With r2SCAN, we obtain for Ca2CuAu in Amm2 an average QTAIM atomic volume of Ca of 15.6 Å³, an average QTAIM atomic volume of Cu of 29.6 Å³ and an average QTAIM atomic volume of Au of 37.2 Å³.
With r2SCAN, we obtain for RbHgGaF6 in P312 an average QTAIM atomic volume of Rb of 27.6 Å³, an average QTAIM atomic volume of Hg of 19.6 Å³, an average QTAIM atomic volume of Ga of 6.5 Å³ and an average QTAIM atomic volume of F of 16.2 Å³.
Calculations on PtCu7 in Fm-3m with r2SCAN yield an average QTAIM atomic volume of Pt of 17.4 Å³ and an average QTAIM atomic volume of Cu of 11.3 Å³.
With r2SCAN, we obtain for B19 TiPd in Pmma an average QTAIM atomic volume of Ti of 10.8 Å³ and an average QTAIM atomic volume of Pd of 20.2 Å³.
With r2SCAN, we obtain for ZnSeF in C2 an average QTAIM atomic volume of Zn of 13.4 Å³, an average QTAIM atomic volume of Se of 32.4 Å³ and an average QTAIM atomic volume of F of 17.0 Å³.
Calculations on Ca2Cu6Ge5 in I4/mmm with r2SCAN yield an average QTAIM atomic volume of Ca of 13.5 Å³, an average QTAIM atomic volume of Cu of 14.7 Å³ and an average QTAIM atomic volume of Ge of 20.2 Å³.
With r2SCAN, we obtain for Zr2Ni6Cu in C2/m an average QTAIM atomic volume of Zr of 13.1 Å³, an average QTAIM atomic volume of Ni of 12.8 Å³ and an average QTAIM atomic volume of Cu of 11.9 Å³.
Calculations on Ca2ZnSi2O7 in P-421m with r2SCAN yield an average QTAIM atomic volume of Ca of 12.4 Å³, an average QTAIM atomic volume of Zn of 10.0 Å³, an average QTAIM atomic volume of Si of 2.9 Å³ and an average QTAIM atomic volume of O of 15.9 Å³.
Calculations on Cu2MnAlTe4 in I-42m with r2SCAN+rVV10 yield an average QTAIM atomic volume of Cu of 16.7 Å³, an average QTAIM atomic volume of Mn of 16.6 Å³, an average QTAIM atomic volume of Al of 8.7 Å³ and an average QTAIM atomic volume of Te of 39.8 Å³.
With r2SCAN, we obtain for ZrFeNi in Imma an average QTAIM atomic volume of Zr of 14.3 Å³, an average QTAIM atomic volume of Fe of 14.0 Å³ and an average QTAIM atomic volume of Ni of 14.8 Å³.
Calculations on CrPd3Pt4 in I4/mmm with r2SCAN yield an average QTAIM atomic volume of Cr of 9.5 Å³, an average QTAIM atomic volume of Pd of 14.2 Å³ and an average QTAIM atomic volume of Pt of 16.8 Å³.
With r2SCAN, we obtain for Ta4CoNi in I422 an average QTAIM atomic volume of Ta of 16.0 Å³, an average QTAIM atomic volume of Co of 14.2 Å³ and an average QTAIM atomic volume of Ni of 14.1 Å³.
Calculations on La4IrSn3 in Pmm2 with r2SCAN yield an average QTAIM atomic volume of La of 25.6 Å³, an average QTAIM atomic volume of Ir of 31.5 Å³ and an average QTAIM atomic volume of Sn of 36.0 Å³.
Calculations on La6RhIrIn2 in R-3 with r2SCAN yield an average QTAIM atomic volume of La of 27.7 Å³, an average QTAIM atomic volume of Rh of 29.5 Å³, an average QTAIM atomic volume of Ir of 31.9 Å³ and an average QTAIM atomic volume of In of 52.6 Å³.
Calculations on CsKPuBr6 in Cc with r2SCAN+U yield an average QTAIM atomic volume of Cs of 39.4 Å³, an average QTAIM atomic volume of K of 25.2 Å³, an average QTAIM atomic volume of Pu of 19.1 Å³ and an average QTAIM atomic volume of Br of 42.0 Å³.
With r2SCAN, we obtain for TiNi5P in P4/mmm an average QTAIM atomic volume of Ti of 9.0 Å³, an average QTAIM atomic volume of Ni of 11.8 Å³ and an average QTAIM atomic volume of P of 12.8 Å³.
Calculations on K4AgCl6 in P4/mnc with r2SCAN+rVV10 yield an average QTAIM atomic volume of K of 20.3 Å³, an average QTAIM atomic volume of Ag of 16.9 Å³ and an average QTAIM atomic volume of Cl of 32.2 Å³.
Calculations on TlGeSbO6 in P-31c with r2SCAN yield an average QTAIM atomic volume of Tl of 15.6 Å³, an average QTAIM atomic volume of Ge of 6.1 Å³, an average QTAIM atomic volume of Sb of 8.9 Å³ and an average QTAIM atomic volume of O of 12.8 Å³.
With r2SCAN+rVV10, we obtain for C29H33BNO2P in P1 an average QTAIM atomic volume of C of 10.6 Å³, an average QTAIM atomic volume of H of 7.1 Å³, an average QTAIM atomic volume of B of 4.0 Å³, an average QTAIM atomic volume of P of 9.4 Å³, an average QTAIM atomic volume of O of 15.4 Å³ and an average QTAIM atomic volume of N of 11.2 Å³.
Calculations on CrGa2Sb2 in Ibam with r2SCAN yield an average QTAIM atomic volume of Cr of 12.4 Å³, an average QTAIM atomic volume of Ga of 17.6 Å³ and an average QTAIM atomic volume of Sb of 28.1 Å³.
Calculations on Ag2HgHF6 in Pc with r2SCAN yield an average QTAIM atomic volume of Ag of 17.9 Å³, an average QTAIM atomic volume of Hg of 21.0 Å³, an average QTAIM atomic volume of H of 0.9 Å³ and an average QTAIM atomic volume of F of 14.7 Å³.
Calculations on Hf2Ti4Ga3C3 in C2/c with r2SCAN yield an average QTAIM atomic volume of Hf of 14.1 Å³, an average QTAIM atomic volume of Ti of 9.5 Å³, an average QTAIM atomic volume of Ga of 21.8 Å³ and an average QTAIM atomic volume of C of 13.2 Å³.
Calculations on Ag5AtF4 in C2/m with r2SCAN yield an average QTAIM atomic volume of Ag of 17.9 Å³, an average QTAIM atomic volume of At of 31.9 Å³ and an average QTAIM atomic volume of F of 12.2 Å³.
With r2SCAN+U, we obtain for Ba5Co5O13F in Cc an average QTAIM atomic volume of Ba of 22.8 Å³, an average QTAIM atomic volume of Co of 8.0 Å³, an average QTAIM atomic volume of O of 13.2 Å³ and an average QTAIM atomic volume of F of 18.0 Å³.